| Crystal | Space group | Case | Method | Remark | Result |
|---|---|---|---|---|---|
| monoclinic hafnium oxide | P2₁/c | niobium on the hafnium site, charge 0, spin 1/2, about C1 symmetry, nucleus: Hf with 7 O at 2.05 to 2.24 Å, 3.4 Å from the atom with the most spin | DD-PBE0 on HSE06 geometries | - | N↑ − N↓ in the atom's Voronoi cell 0.006 electrons |
| alpha-quartz germanium dioxide | P3₁21 | yttrium on the germanium site, charge +1, spin 1, about C1 symmetry, nucleus: Y with 7 O at 2.01 to 2.87 Å, part of the defect, 3.27 Å from the atom with the most spin | PBEsol on HSE06 geometries | a lower, rearranged state exists; the ground state is unsure | N↑ − N↓ in the atom's Voronoi cell -0.010 electrons |
| zinc-blende SiGe | F-43m | Ni on Si's site, an ordered alloy, charge -2, spin 1, about C3v symmetry, nucleus: Ge with 1 Ni at 2.33 Å and 3 Si at 2.37 Å, 2.33 Å from the atom with the most spin | r²SCAN on HSE06 geometries | - | N↑ − N↓ in the atom's Voronoi cell 0.000 electrons |
| diamond cubic Si | Fd-3m | S on Si's site next to interstitial N, charge 0, spin 1/2, about Cs symmetry, nucleus: Si with 4 Si at 2.36 to 2.37 Å, 3.8 Å from the atom with the most spin, mean of 2 alike | HSE06 hybrid DFT | the cell is far too small for this state | N↑ − N↓ in the atom's Voronoi cell 0.015 electrons; PAW-sphere s spin population of the atom 0.002 electrons; p contribution to the site's PAW-sphere spin magnetisation 0.002 electrons; Nd↑ − Nd↓ in the atom's PAW sphere 0.001 electrons |